crystal & space group & case & theory & E(ε) − E(0) [meV atom⁻¹] & mean in-plane normal stress in the tension-positive convention [GPa] \\
\hline
Cd$_2$InLiSe$_4$ & I-42m & -1.5% (001) biaxial strain & PET-OMat-S (machine-learned potential) & 1.609 & -0.613 \\